compound; symmetry; case; functional; remark; total spin magnetic moment of the cell [μB]; maximum spin magnetic moment on a single atom [μB]
ordered In0.75Ga0.25Se; P3m1, trigonal; neutral In vacancy defect (v_In) (site 2 of 3), supercell of 32 atoms; r2SCAN+D3(BJ); doubtful: the moment doesn't fit the electron count, so bands are partly filled on this k-mesh; 0.777; 0.154
cubic Li3Sb; -; neutral Sb vacancy defect (v_Sb), supercell of 64 atoms; PBE+D3(BJ); doubtful; 0.239; 0.002
Ca2Co2O5; Pbam, orthorhombic; substitutional Pb impurity at the Co site (Pb_Co), 1-in-8 replacement; HSE06 hybrid DFT; -; 13.63; 1.827
ordered Ge1.5Si1.5N4; R3, rhombohedral; neutral N interstitial (N_i), supercell of 28 atoms; r2SCAN meta-GGA; -; 1; 0.321
ordered Cs0.5Rb0.5Cl0.75Br0.25; Pmm2, orthorhombic; neutral Cl vacancy defect (v_Cl) (next to 2 Br, 4 Cl, 4 Cs and 4 Rb), 32-atom supercell at +0.8% (100) epitaxial strain, {110} in tetragonal indexing; DFT-LDA; doubtful; 0.225; 0.021
ordered In0.8Al0.2As; Cm, monoclinic; neutral In vacancy defect (v_In) (site 1 of 4), supercell of 30 atoms; PBE+D3; doubtful: the moment doesn't fit the electron count, so bands are partly filled on this k-mesh; 0.678; 0.221
Ga3PO7; R3m; neutral Ga vacancy, 33-atom cell; DFT (PBE); -; 3; 0.508
LaCrAsS; P4/nmm, tetragonal; neutral Cr on the As site (Cr_As), supercell of 32 atoms; HSE06 hybrid DFT; -; 0.353; 3.366